First-principles data

KCuCl2 (I-42d), biaxially strained by +1.5% in the (001) plane, cell otherwise fixed by HSE06 => calculated band gap 2.94 eV
PdIn2SnBi (P3m1) by PBEsol => lowest optical phonon at the zone centre (negative if imaginary) 56.29 cm⁻¹